CaRb₂CsF₅ (No. 71) was studied in r2SCAN meta-GGA, where its distance between the nearest calcium and fluorine atoms equals 2.20 Å, its distance between the nearest rubidium and fluorine atoms equals 2.73 Å and its distance between the nearest cesium and fluorine atoms equals 3.26 Å. Within r2SCAN meta-GGA, PtY₂Si₃ (No. 69) is found to have a Re εr at 633 nm wavelength of 10 and an Im(ε) at 633 nm of 20. Within r2SCAN+rVV10, C₁₇H₁₉NO₂S (No. 9) is found to have a number of electrons in occupied 2p states per C atom of 2.8, a VBM-referenced center of mass of the occupied C 2p partial DOS of -4.85 eV, a number of electrons in occupied 1s states per H atom of 0.7, a VBM-referenced center of mass of the occupied H 1s partial DOS of -5.61 eV, a number of electrons in occupied 2p states per O atom of 4.7 and a VBM-referenced center of mass of the occupied O 2p partial DOS of -2.59 eV. ZnRuNi₂ (No. 123) was studied in r2SCAN meta-GGA, where its avg. Bader vol. (Ni) equals 11.2 Å^3, its avg. Bader vol. (Ru) equals 13.8 Å^3 and its avg. Bader vol. (Zn) equals 11.3 Å^3. Within r2SCAN+rVV10, Ti₃Te₄Se₂ (No. 156) is found to have an atomic volume of 26 Å3/atom. Within r2SCAN+rVV10, Fr₂B₂S₅ (No. 63) is found to have an electron effective mass me* along the a direction of 1.3 m0, a me* along b of 1.9 m0 and an effective mass of electrons along the crystallographic c axis of 4.3 m0. Within r2SCAN meta-GGA, the 237Np Mössbauer effect in NpLaNa₂S₄ (No. 10) is found to have an isomer shift at Np nuclei (NpAl₂ standard) of 24 mm/s. IrRhFe (No. 107) was studied in r2SCAN meta-GGA, where its DOS(EF) (with SOC) equals 0.94 per eV per atom and its cohesive energy Ec including the spin-orbit interaction equals 5.50 eV/atom. Within r2SCAN+rVV10, AuRb₃Se₂ (No. 167) is found to have an E(VB) − E(VB−1) of 0.00 eV. SnAg₂Mg₈ (No. 12) was studied in r2SCAN meta-GGA, where its Ag 4d partial density of states at the Fermi level per eV per Ag atom equals 0.019, its Sn 5s partial density of states at the Fermi level per eV per Sn atom equals 0.049 and its Sn 5p partial density of states at the Fermi level per eV per Sn atom equals 0.36. Within r2SCAN meta-GGA, Ir₄Sr₂GeSb₃ (No. 115) is found to have a distance between the nearest iridium and germanium atoms of 2.57 Å, a distance between the nearest iridium and antimony atoms of 2.57 Å and a distance between the nearest strontium and antimony atoms of 3.40 Å. Within HSE06 hybrid DFT, BaYbFe4O7 (P21) is found to have a largest magnitude of the magnetisation integrated over one Fe-centred atomic sphere of 3.75 μ_B, a largest magnitude of the magnetisation integrated over one Yb-centred atomic sphere of 0.98 μ_B and a largest magnitude of the magnetisation integrated over one O-centred atomic sphere of 0.19 μ_B. Within r2SCAN+rVV10, C₁₀H₁₈N₈O₁₄U (No. 2) is found to have a hull distance of 487 meV atom⁻¹, an E_coh of 4.46 eV/atom, a calculated density of 2.32 g/cm^3 and a formation enthalpy with spin-orbit coupling of -0.474 eV/atom. Nb₃Cl₈ (No. 166) was studied in r2SCAN+rVV10, where its effective mass of conduction electrons within the a–b plane equals 5.0 m0. PbAlO(BO3) (Pnma) was studied in r2SCAN meta-GGA, where its hull distance equals 0.0 meV atom⁻¹, its E_coh equals 5.96 eV/atom, its calculated density equals 6.32 g/cm^3 and its formation enthalpy with spin-orbit coupling equals -2.493 eV/atom. Within r2SCAN meta-GGA, ZnPt₂Mg₈ (No. 71) is found to have a nearest-neighbour Mg–Mg distance of 2.75 Å, a distance between the nearest magnesium and platinum atoms of 2.75 Å and a distance between the nearest magnesium and zinc atoms of 2.90 Å.